Simulation summary

PBEsol run on ordered Hf0.75Zr0.25N (space group No. 166) finished: lattice constant a = 3.188 Å, lattice parameter c = 31.29 Å, D_calc = 12.35 g/cc, mean NN distance = 2.244 Å, shortest interatomic distance d_min = 2.226 Å
r2SCAN+D3(BJ) run on ordered H2Cd0.5Zn0.5O2 (space group No. 10) finished: lattice constant a = 4.536 Å, cell parameter along the b axis = 3.326 Å, lattice parameter c = 5.841 Å
PBEsol run on ordered In0.5Ga0.5P0.75Sb0.25 (space group No. 38), substitutional silicon on the phosphorus site (site 1 of 2), 8.33% Si finished: lattice constant a = 4.116 Å, cell parameter along the b axis = 8.120 Å, lattice parameter c = 11.86 Å, mean distance between the dopant and its 4 nearest neighbours = 2.506 Å, relative change in volume per atom = 0.093 %
LDA run on Mg2TiGeO6 (space group No. 146), substitutional tantalum on the titanium site, 1 in 4 finished: lattice constant a = 5.012 Å, lattice parameter c = 13.63 Å, mean distance between the dopant and its 6 nearest neighbours = 1.990 Å, relative change in volume per atom = 1.714 %
r²SCAN run on Ag2HgSiTe4 (space group No. 121) finished: lattice constant a = 6.323 Å, lattice parameter c = 12.65 Å, D_calc = 6.271 g/cc, mean NN distance = 2.643 Å, shortest interatomic distance d_min = 2.542 Å
r²SCAN run on rock-salt TaC (space group Fm-3m) finished: lattice constant a = 4.468 Å; vs measured: a = 4.455 Å (cubic)
PBEsol run on bcc strontium finished: lattice constant a = 4.677 Å; vs measured: a = 4.87 Å (β, bcc, phase stable above 547 C)
PBEsol run on ZnSnN2 (space group R3m) finished: lattice constant a = 3.383 Å, lattice parameter c = 16.38 Å